Q: What does r2SCAN give for CrCo5Pt6 in Immm?
A: The plasma frequency is 4.67 eV, the rms Fermi velocity is 4.08 ×10⁵ m/s, the resistivity times mean free path is 11.7 ×10⁻¹⁶ Ω m², the lowest plasma frequency is 4.27 eV, the highest plasma frequency is 5.03 eV and the resistivity times mean free path along best axis is 10.1 ×10⁻¹⁶ Ω m².

Q: What does r2SCAN give for Ca4MgGa in C2/c?
A: The field gradient Vzz (Mg) is -0.52 ×10²¹ V/m², the field gradient's asymmetry (Mg) is 0.14, the quadrupole coupling size (Mg) is 2.50 MHz, the highest NQR line (Mg) is 0.748 MHz, the field gradient Vzz (Ga) is 9.09 ×10²¹ V/m² and the field gradient's asymmetry (Ga) is 0.56.

Q: What does HSE06 give for HgMoO4 (mercury(II) molybdate) in C2/c?
A: The computed band gap is 3.57 eV.

Task: estimate the r2SCAN+rVV10 result for OsSe2Br12 in C2/m.
Answer: volume 30.5 Å³/atom

Task: estimate the r2SCAN result for Zr4InAl in C2/m.
Answer: plasma frequency 3.52 eV, rms Fermi velocity 4.37 ×10⁵ m/s, resistivity times mean free path 18.7 ×10⁻¹⁶ Ω m², lowest plasma frequency 2.51 eV, highest plasma frequency 4.49 eV and resistivity times mean free path along best axis 12.2 ×10⁻¹⁶ Ω m²

Task: estimate the r2SCAN+rVV10 result for Rb2Sc2ZrS6 in C2/m.
Answer: electron effective mass 0.81 m_e

Task: estimate the r2SCAN+rVV10 shifted to the HSE06 gap result for C6H14Cl2CuN6O4 in P21/c.
Answer: onset of direct absorption at 1 per μm 4.13 eV, computed onset above band gap 0.61 eV, onset of direct absorption at 10 per μm 4.89 eV, direct absorption at 589 nm 0.00 per μm and efficiency of an ideal solar cell 0.5 μm thick by direct absorption 0.0 %

Q: What does HSE06 give for AuAsOS in P21?
A: The computed least direct gap is 2.90 eV, the computed band gap with spin-orbit coupling is 2.74 eV and the computed least direct gap with spin-orbit coupling is 2.76 eV.

Task: estimate the r2SCAN result for TiTa3C4 in Pm-3m.
Answer: field gradient Vzz (Ti) 0.00 ×10²¹ V/m², field gradient Vzz (Ta) 1.97 ×10²¹ V/m², field gradient's asymmetry (Ta) 0.00, quadrupole coupling size (Ta) 151 MHz and highest NQR line (Ta) 32.4 MHz

Task: estimate the HSE06 result for ZnMn2Cl6 in C2/c.
Answer: sizes of the largest moments within atomic spheres (Mn) 4.40 μB

Task: estimate the r2SCAN result for Ba5Si2Bi in I4/mcm.
Answer: electrons per atom (filled shells, Ba 5p) 6.0, band centre from the Fermi level (filled shells, Ba 5p) -14.40 eV, electrons per atom (filled shells, Si 3p) 4.0, band centre from the Fermi level (filled shells, Si 3p) -1.54 eV, electrons per atom (filled shells, Bi 6s) 1.8 and band centre from the Fermi level (filled shells, Bi 6s) -10.54 eV

Q: What does r2SCAN give for Ca2Au2Ga in Immm?
A: The quadrupole coupling size (Ga) is 7.62 MHz and the highest NQR line (Ga) is 4.23 MHz.

Q: What does r2SCAN give for AcMg4In2 in R-3m?
A: The resistivity times mean free path along worst axis is 25.8 ×10⁻¹⁶ Ω m².

Task: estimate the r2SCAN result for Ca2Rh3GaGe4 in P-4m2.
Answer: states at the Fermi level 0.53 per eV per atom

Q: What does r2SCAN give for SrLa3Pd8 in R3m?
A: The shear modulus is 31.1 GPa, the Young's modulus is 85.2 GPa, the Poisson ratio is 0.37, the density is 9.37 g/cm³, the hydrostatic bulk modulus is 108 GPa and the universal anisotropy index is 0.63.

Q: What does HSE06 give for CuFeCl4 in P-42c?
A: The computed least direct gap is 1.96 eV.